Calculated properties

Formula, Symmetry, System, experimental value, Functional, Remark, Result
ZnInGaTe3S, P1, -, -, r2SCAN, signs depend on the cell's orientation, second-harmonic coefficient (d11) 4.45 pm/V; second-harmonic coefficient (d13) 2.64 pm/V; second-harmonic coefficient (d31) -2.41 pm/V; second-harmonic coefficient (d33) 1.88 pm/V
CaLa2S4 (calcium lanthanum sulfide), #122, -, "CaLa2S4 (I-43d): refractive index 2.6 (single crystal, long-wavelength electronic limit n_inf, extrapolated)", r2SCAN, -, electronic permittivity 6.63; ionic permittivity 14.4; refractive index 2.57; birefringence 0.015; reflectance below the gap 0.194; electronic polarisability 25.7 Å³ per formula unit
AgMnO2, #12, temp. 600 K, -, r2SCAN+U, -, cubic forces at classical thermal displacements percent of harmonic 25; four phonon percent of heat carrying phonons scattering 21; tunnelling percent of conductivity 2
Bi2TiO5, #36, -, -, r2SCAN, without LO-TO splitting, top optical phonon 863 cm-1
ordered Zr0.75Ti0.25O2, #121, mobile holes (h⁺), -, r2SCAN + spin-orbit coupling, -, highest power factor over relaxation time (300 K) 27 ×10¹⁰ W/(m K² s); highest power factor over relaxation time (600 K) 47 ×10¹⁰ W/(m K² s); highest power factor over relaxation time (900 K) 50 ×10¹⁰ W/(m K² s)
SrCaTeSe, #160, -, -, r2SCAN+rVV10, -, nearest neighbours (Ca–Se) 3.04 Å; nearest neighbours (Sr–Se) 3.13 Å; nearest neighbours (Ca–Te) 3.15 Å
TiFe4Si3, #123, mobile holes (h⁺), -, r2SCAN + spin-orbit coupling, "The undoped crystal's own electrons and holes change the coefficient by 10 μV/K or more up to 10¹⁹ per cm³ at 300 K, up to 10²⁰ at 600 K and up to 10²⁰ at 900 K, and the second set's often at heavier doping and lower temperature too. Those values hang on the gap, and on giving electrons and holes the same relaxation time. HSE06 gives these bands a gap of 1.10 eV", highest power factor over relaxation time (300 K) 12 ×10¹⁰ W/(m K² s); highest power factor over relaxation time (600 K) 33 ×10¹⁰ W/(m K² s); highest power factor over relaxation time (900 K) 49 ×10¹⁰ W/(m K² s)
triclinic CaGe2O5, -, -, -, r2SCAN, without LO-TO splitting, top optical phonon 876 cm-1
K2WBr6, I4/m, -, -, r2SCAN+U+rVV10, -, "rms displacement at 298 K (K, c) 0.197 Å; rms displacement at 298 K (K, perpendicular to c) 0.204 Å; rms displacement at 298 K (W, c) 0.127 Å; rms displacement at 298 K (W, perpendicular to c) 0.131 Å; rms displacement at 298 K (Br, c) 0.172 Å; rms displacement at 298 K (Br, perpendicular to c) 0.162 Å"
Zn3CrN4, #31, temp. 600 K, -, r2SCAN, -, cubic forces at classical thermal displacements percent of harmonic 22; four phonon percent of heat carrying phonons scattering 12; tunnelling percent of conductivity 3
RbAs, #19, temp. 300 K, -, r2SCAN+rVV10, -, lattice thermal conductivity 0.57 W/(m K); isotopically pure lattice thermal conductivity 0.57 W/(m K); lattice thermal conductivity in 100 nm grains 0.49 W/(m K); lattice thermal diffusivity 0.47 mm²/s; isochoric heat capacity 1.20 MJ/(m³ K); heat capacity weighted anharmonic linewidth percent of frequency 3.5
W2CoB2, #71, -, -, r2SCAN, -, superconducting gap 0.017 meV; London penetration depth 51 nm; coherence length 3600 nm; Sommerfeld coefficient with phonon enhancement 7.9 mJ/(K² mol of formula units); states of both spins at Fermi level 0.50 per eV per atom; plasma energy 4.5 eV